| compound | system | functional | ZPE correction [eV] |
|---|---|---|---|
| gaseous Ni(MeCp)(OH)⁺ | doublet, cation of: hydroxo(methylcyclopentadienyl)nickel | ωB97X-D3(BJ) | 3.397 |
| gaseous SH(NEt2)⁺ | doublet, cation of: (diethylamido)hydridosulfur | ωB97X-D3(BJ) | 4.083 |